1. Nb4N3 (I4/mmm), H migration by the interstitial mechanism: RPBE on rescaled r2SCAN geometries (remark: not checked against measurements; a lower path may have been missed) diffusion barrier in the (001) plane without zero-point correction 3.18 eV, activation energy for migration in the (001) plane including r2SCAN zero-point energy 3.30 eV
2. NbSi2 (P6_222, #180), B_i migration: PBEsol on rescaled r2SCAN geometries (remark: not checked against measurements; by separate channels that join only at a higher energy) diffusion barrier in the (001) plane without zero-point correction 2.19 eV, activation energy for migration in the (001) plane including r2SCAN zero-point energy 2.15 eV
3. TaN (P-6m2, #187), I_i migration, at rest I takes a site of N and pushes that atom out: r2SCAN (remark: not checked against measurements; the small cell strains the interstitial, raising its energy; the small cell strains the saddle, raising its energy; a lower path may have been missed) diffusion barrier in the (001) plane without zero-point correction 5.87 eV, migration energy Em within the (001) plane including zero-point energy 5.86 eV
4. Ru2Al3 (I4/mmm, #139), B_i migration: RPBE on rescaled r2SCAN geometries (remark: not checked against measurements) diffusion barrier in the (001) plane without zero-point correction 1.70 eV, activation energy for migration in the (001) plane including r2SCAN zero-point energy 1.66 eV
5. WSi2 (I4/mmm, #139), He_i migration: r2SCAN+rVV10 on rescaled r2SCAN geometries (remark: not checked against measurements) diffusion barrier in the (001) plane without zero-point correction 0.58 eV, activation energy for migration in the (001) plane including r2SCAN zero-point energy 0.52 eV
6. Nb2N (P-31m), Cl migration by the interstitial mechanism, at rest Cl takes a site of N and pushes that atom out: PBEsol on rescaled r2SCAN geometries (remark: not checked against measurements; the lowest interstitial has a host atom off its site, which may take a high barrier to reach; in the undisturbed crystal it would dissolve less, bind to vacancies more strongly and perhaps move faster; the small cell strains the saddle, raising its energy; reaching this path from the most stable site may cost more) diffusion barrier in the (001) plane without zero-point correction 1.26 eV, activation energy for migration in the (001) plane including r2SCAN zero-point energy 1.24 eV
7. NbAl3 (I4/mmm, #139), B_i migration: RPBE on rescaled r2SCAN geometries (remark: not checked against measurements) diffusion barrier in the (001) plane without zero-point correction 2.17 eV, activation energy for migration in the (001) plane including r2SCAN zero-point energy 2.11 eV
8. Ni2Al3 (P-3m1), S migration by the interstitial mechanism, at rest S takes a site of Ni and pushes that atom out: PBEsol on rescaled r2SCAN geometries (remark: not checked against measurements; the lowest interstitial has a host atom off its site, which may take a high barrier to reach; in the undisturbed crystal it would dissolve less, bind to vacancies more strongly and perhaps move faster; reaching this path from the most stable site may cost more) diffusion barrier in the (001) plane without zero-point correction 0.70 eV, activation energy for migration in the (001) plane including r2SCAN zero-point energy 0.68 eV